First-principles data

Crystal & Space group & Method & Remark & Result \\
\hline
potassium lead selenide K₂PbSe₂ & P3̄m1, no. 164 & r2SCAN & doubtful & hole effective mass mh* harmonically averaged over directions 1.522 m₀ \\
barium magnesium selenide BaMgSe₂ & Pmmn, no. 59 & r2SCAN & - & hole effective mass mh* harmonically averaged over directions 0.516 m₀; frequency of the highest optical mode at Γ in the computed cell 290.2 cm^-1 \\
lanthanum lutetium oxide LaLuO₃ & P6̄m2, no. 187 & SOGGA & - & hole effective mass mh* harmonically averaged over directions 1.739 m₀; Hill-averaged shear modulus GH 39.65 GPa; Hill Young's modulus EH 106.3 GPa; C11 144.2 GPa; C12 94.68 GPa \\
SnZrSe4 & I-4 & rev-vdW-DF2 & doubtful & hole effective mass mh* harmonically averaged over directions 0.660 m₀ \\
gold aluminum sulfide AuAlS₂ & Pccm, no. 49 & rev-vdW-DF2 & - & hole effective mass mh* harmonically averaged over directions 0.316 m₀; Hill-averaged shear modulus GH 16.43 GPa; Hill Young's modulus EH 40.95 GPa; relative total energy (R3̄m phase taken as zero) 57.12 meV/atom; ν_VRH 0.246 \\
Y₂GeMoO₈ & I4̄, no. 82 & r2SCAN & doubtful & hole effective mass mh* harmonically averaged over directions 3.471 m₀ \\
indium gallium selenide InGaSe₂ & Cc, no. 9 & r2SCAN+D4 & - & hole effective mass mh* harmonically averaged over directions 0.482 m₀ \\
chromium gallium niobium oxide CrGaNb₂O₈ & C2/m, no. 12 & r2SCAN & doubtful & hole effective mass mh* harmonically averaged over directions 4.402 m₀ \\
Ca₂Mg₄SSe₅ & P1̄, no. 2 & r2SCAN & - & hole effective mass mh* harmonically averaged over directions 0.460 m₀; frequency of the highest optical mode at Γ in the computed cell 310.4 cm^-1; energy relative to the composition-weighted average of Mg₆SSe₅ and Ca₆SSe₅ in their C2/m forms 29.38 meV/atom \\
lead cadmium selenide PbCdSe₂ & Pmc2₁, no. 26 & PBEsol & - & hole effective mass mh* harmonically averaged over directions 0.553 m₀ \\
RaAuTeF & P4/nmm, no. 129 & LDA & doubtful: the gap is so narrow that the bands may be inverted & hole effective mass mh* harmonically averaged over directions 0.264 m₀ \\
magnesium cadmium tin arsenide MgCdSn₂As₄ & I4̄, no. 82 & HLE16 & - & hole effective mass mh* harmonically averaged over directions 0.141 m₀ \\
B₂NP & Pmn2₁, no. 31 & GFN1-xTB (tight binding) & - & hole effective mass mh* harmonically averaged over directions 0.407 m₀; Hill-averaged shear modulus GH 187.8 GPa; Hill Young's modulus EH 442.8 GPa; ν_VRH 0.179; empirically predicted hardness HV 28.36 GPa \\
BaSrBiVO₆ & R3, no. 146 & TASK & - & hole effective mass mh* harmonically averaged over directions 1.028 m₀ \\
RbAuTeSe2 & C2/c & r2SCAN+D3(BJ)-ATM & - & hole effective mass mh* harmonically averaged over directions 0.631 m₀ \\
magnesium scandium tin nitride MgSc₂SnN₄ & I4̄2m, no. 121 & TASK & - & hole effective mass mh* harmonically averaged over directions 1.585 m₀ \\
cesium sodium arsenide CsNa₂As & Fm3̄m, no. 225 & SCAN+rVV10 & - & hole effective mass mh* harmonically averaged over directions 0.299 m₀ \\
InAl5P6 & C222 & r2SCAN & - & hole effective mass mh* harmonically averaged over directions 0.426 m₀; Hill-averaged shear modulus GH 48.74 GPa; Hill Young's modulus EH 123.2 GPa; ν_VRH 0.264; empirically predicted hardness HV 7.360 GPa \\
KMg₂BO₃Cl₂ & R32, no. 155 & PBEsol & - & hole effective mass mh* harmonically averaged over directions 3.831 m₀; Hill-averaged shear modulus GH 13.90 GPa; Hill Young's modulus EH 36.14 GPa; C11 87.10 GPa; C12 31.75 GPa; C13 15.79 GPa \\
magnesium zinc thorium nitride MgZnTh₂N₄ & Pmm2, no. 25 & r2SCAN & - & hole effective mass mh* harmonically averaged over directions 1.437 m₀; energy relative to the composition-weighted average of MgThN₂ and ZnThN₂ in their Pmmn forms -8.706 meV/atom \\
BiSbNb2O8 & Cm & optB86b-vdW & - & hole effective mass mh* harmonically averaged over directions 2.237 m₀ \\
cadmium tin oxide CdSnO₃ & R3c, no. 161 & r2SCAN & - & hole effective mass mh* harmonically averaged over directions 2.173 m₀ \\
CdZn₂S₂Te & P3m1, no. 156 & PBEsol & doubtful: the gap is so narrow that the bands may be inverted & hole effective mass mh* harmonically averaged over directions 0.186 m₀ \\
sodium gallium iodide Na₄GaI₅ & I4/m, no. 87 & r2SCAN & - & hole effective mass mh* harmonically averaged over directions 0.557 m₀ \\